Simulation summary

monoclinic Sc3Br7Cl [Cm, monoclinic] by r2SCAN+rVV10 => plasma frequency 1.35 eV, root mean square (RMS) electron velocity on the Fermi surface 2.22 ×10⁵ m/s, product of resistivity and mean free path 62.1 ×10⁻¹⁶ Ω m², smallest principal plasma frequency 0.08 eV, largest principal plasma frequency 1.68 eV, figure of merit ρλ along the optimal transport axis 41.1 ×10⁻¹⁶ Ω m²
monoclinic Sc3Hf2Zr [P2_1/m, monoclinic] by r2SCAN => V/N 23.5 A^3/atom